monoclinic MgCdTeS (No. 6), [001], [010] shear strain component = +1.8%
functional: DFT-HSE06
calculated band gap: 1.89 eV

ZnGeN2 (I-42d)
functional: DFT-PBEsol
energy of formation: -0.33 eV per atom